DFT results

MVS gives a rhombohedral Zn2CdS2Se(11-20) slab (space group R3m, rhombohedral) (slab thickness = 3.9 Å) an ionization energy of 6.64 eV. r2SCAN gives Ti substituting for Mo in ZrNbMoN3 (space group P-3m1) (1 in 8) a density of states within about 0.4 eV of the Fermi level of 0.378 states/eV per atom. HSE06+D3(BJ) predicts that v_Hf⁰ (next to 3 Se and 3 Te) in monoclinic Hf3Se4Te2 (space group C2/m, monoclinic) (27-site supercell, all Δμ = 0 relative to the elemental phases) (remark: doubtful: it includes the strain energy of another functional's geometry) has a formation energy of 5.37 eV. r2SCAN predicts that v_Se⁰ (site 4 of 4) in trigonal PtSn2S2Se4 (space group P3m1, trigonal) (36-site supercell, all Δμ = 0 relative to the elemental phases) (remark: doubtful: it includes the strain energy of another functional's geometry) has a formation energy of 1.42 eV. r2SCAN predicts that Sr2Au4CuSi3 (space group P-4m2) has a density of states within about 0.4 eV of the Fermi level of 0.329 states/eV per atom. r2SCAN+D4 predicts that an orthorhombic AgMgSr(100) slab (space group Pnma, orthorhombic) (slab thickness = 7.7 Å) (remark: doubtful: it includes the strain energy of another functional's geometry) has a surface energy of 0.75 J/m². r2SCAN+D3(BJ) gives Se_S⁰ (site 3 of 6) in trigonal ordered PtS1.5Se0.5 (space group P3m1, trigonal) (36-site supercell, all Δμ = 0 relative to the elemental phases) a formation energy of 0.12 eV. r2SCAN gives a neutral Si interstitial in BaSi6 (space group Cmcm) (28-atom cell) a largest shift of a host atom of 1.017 Å. PBEsol predicts that an orthorhombic Nb3B4(010) slab (space group Immm, orthorhombic) (slab thickness = 4.9 Å) has a density of states within about 0.2 eV of the Fermi level of 0.715 states/eV per atom. PBEsol gives a monoclinic ordered Rb0.4Na0.6Br(010) slab (space group C2/m, monoclinic) (slab thickness = 8.9 Å) an ionization energy of 5.52 eV. HSE06 predicts that monoclinic W2TaHf5C8 (space group P2/m, monoclinic) has a volume of 11.6 Å³ per atom. HISS gives cubic Ga2Ti3N (space group P4132, cubic) a density of states within about 0.4 eV of the Fermi level of 0.418 states/eV per atom.